Calculated properties

We ran MN15-L on RbCaRhF6 (space group F-43m) (remark: doubtful) and found that its hole mass (harmonic mean over directions) is 4.981 m_e.
When CaSn3Zn2O6 (space group Cmm2, No. 35) is calculated with rev-vdW-DF2, the hole mass (harmonic mean over directions) is 0.731 m_e.